compound; space group; system; method; remark; result
ordered Ba0.5Ca0.5Au2Si2; #65; -; r2SCAN; -; minimum optical phonon frequency ω_min at the Γ point (imaginary modes negative) 17.74 cm⁻¹
Co1 Ni4 Pd1; #65; +0.75% biaxial strain in the (001) plane; PET-OMat-S (machine-learned potential); -; minimum optical phonon frequency ω_min at the Γ point (imaginary modes negative) 140.1 cm⁻¹
Al1 Cu6 Zn1; #187; -; PBEsol; -; room-temperature resistivity 4 micro-ohm cm
V2PtGa; P4/mmm; -; PBEsol; without LO-TO splitting; ω_max(Γ) 280 cm⁻¹
aluminum diboride; #191; -; r2SCAN; -; average volume per atom 8 Å³/atom
Nb1 S3 Te1 W1; #156; -; rVV10; without LO-TO splitting; ω_max(Γ) 372 cm⁻¹
Ac4 Cl4 S1 Se3; #215; -; r2SCAN; -; average electron effective mass 0.67 m0
Co1 In2 Sc3; #123; -; HISS; -; calculated VBM–CBM gap 0.0 eV
Al1 B2 N3; #36; at 12 GPa; optB88-vdW; -; calculated min. direct gap 4.708 eV
Br6 Ca2 Sr1; #189; -; HSE06+BSE; -; refractive index at 589 nm including excitonic effects 2.108
ordered AlTe0.5S0.5; #12; -; LDA; -; average volume per atom 25 Å³/atom
Cl2 Ga1 I1; #2; at 2 GPa; LDA; -; average volume per atom 26 Å³/atom